Computed values

According to rev-vdW-DF2, PdPtSe₂S₂ (P2₁) has an arithmetic mean of the Voigt and Reuss shear moduli of 21.29 GPa and a Young's modulus (Voigt–Reuss–Hill average) of 55.29 GPa.
According to Stillinger-Weber (force field), HgCdSeTe (R3m) (at 2 GPa) has an average volume per atom of 29.4 A^3/atom.
At the DFT-LDA level, ZrSiC₂ (P3m1) (+2% biaxial strain in the (0001) plane, other dimensions held) shows a strain energy of 12.30 meV per atom and a mean in-plane normal stress in the tension-positive convention of 7.362 GPa.
At the WC level, GeZrO₄ (P4̄m2) shows a calculated Eg (direct) of 1.084 eV.